DFT results

We ran DFT-PBEsol on tetragonal GeS2 (I-42d) and found that its theoretical energy gap is 2.39 eV. When GeS2 (amorphous, glass) is measured, the optical gap is 3.2 eV (approximate).

When L12 Zr3Al (P = 8 GPa) is calculated with DFT-PBE, the average DOS within approximately ±0.2 eV of the Fermi level is 0.690 states/eV per atom and the Fermi-surface average of vF is 3.576 10⁵ m/s.

We ran PET-OMat-S (machine-learned potential) on LiBGeO4 (I-4) and found that its directionally averaged lattice thermal conductivity κL at 300 K is 17.31 W/(m·K), its in-plane (⊥ c) lattice thermal conductivity at 300 K is 17.03 W/(m·K), its lattice thermal conductivity κL along c at 300 K is 17.86 W/(m·K) and its mean phonon thermal conductivity κph at 300 K, excluding phonon-isotope scattering is 17.99 W/(m·K).

When NaInSe2 (R-3m) is calculated with PET-OMAD-S (machine-learned potential) (remark: without LO-TO splitting), the top zone-centre optical mode is 199 1/cm.